Simulation summary

r2SCAN predicts that Sc2NiAl (Pmm2) has a real permittivity ε′ at 633 nm of 4.4 and an optical dielectric constant (imaginary part, 633 nm) of 15. r2SCAN gives SrMg2AuGe (I4mm) a real permittivity ε′ at 633 nm of 7.7 and an optical dielectric constant (imaginary part, 633 nm) of 20. r2SCAN predicts that CaMg2Au (Cmcm) has a real permittivity ε′ at 633 nm of -10 and an optical dielectric constant (imaginary part, 633 nm) of 12. r2SCAN predicts that V2Rh3Zn (P4/mmm) has a real permittivity ε′ at 633 nm of -4.1 and an optical dielectric constant (imaginary part, 633 nm) of 32. r2SCAN predicts that Ti3TaN4 (Pm-3m) has a real permittivity ε′ at 633 nm of -14 and an optical dielectric constant (imaginary part, 633 nm) of 2.6. r2SCAN gives La4SiN2 (Cmcm) a real permittivity ε′ at 633 nm of 1.5 and an optical dielectric constant (imaginary part, 633 nm) of 11. r2SCAN predicts that PdPtZn (Cmcm) has a real permittivity ε′ at 633 nm of -7.1 and an optical dielectric constant (imaginary part, 633 nm) of 17. r2SCAN gives MoPt2Au (P4/mmm) a real permittivity ε′ at 633 nm of -1.2 and an optical dielectric constant (imaginary part, 633 nm) of 27.